Calculated properties

formula & case & theory & remark & result \\
\hline
freestanding (110)-oriented Hf0.5Zr0.5O2 thin film 16 cation layers thick, cut from the ferroelectric orthorhombic Pca2_1 phase & polar axis c, Hf and Zr in alternate planes, bare & r²SCAN+rVV10 & not checked against measurements & effective co-ordination number of cation layer 7, counting inwards from each face and averaging the two 6.8; effective co-ordination number of cation layer 8, counting inwards from each face and averaging the two 6.8 \\
a free-standing (101) film of 8 cation layers cut from polar orthorhombic (Pca21) HfO2 & polar axis c, with 1 × (O replaced by N on the positive face and O replaced by F on the negative face) per 36 Å² cell & r²SCAN+rVV10 & not checked against measurements & effective co-ordination number of cation layer 7, counting inwards from the face with positive bound polarisation charge 6.5; effective co-ordination number of cation layer 8, counting inwards from the face with positive bound polarisation charge 5.1 \\
freestanding (111)-oriented ZrO2 thin film 8 cation layers thick, cut from the ferroelectric orthorhombic Pca2_1 phase & polar axis c, in-plane lattice relaxed, with areas as cut, bare & r²SCAN+rVV10 & not checked against measurements & effective co-ordination number of cation layer 7, counting inwards from the face with positive bound polarisation charge 6.6; effective co-ordination number of cation layer 8, counting inwards from the face with positive bound polarisation charge 5.6 \\